DFT results

Within PBE0, RbMgN3O6 (space group R3) is found to have a computed bandgap of 5.44 eV.

As measured, MgSe (zinc blende, F-43m) has a band gap of 4.05 eV (300 K). wurtzite magnesium selenide (space group P63mc) was studied in evGW@r²SCAN, where its computed bandgap equals 4.37 eV.

Within HSE06 hybrid DFT, wolframite-type scandium orthotantalate (space group P2/c) (-3% uniaxial strain along [010]) is found to have a computed bandgap of 5.77 eV.

RuCuGa (space group P4/nmm) was studied in vdW-DF-cx, where its computed bandgap equals 0.00 eV.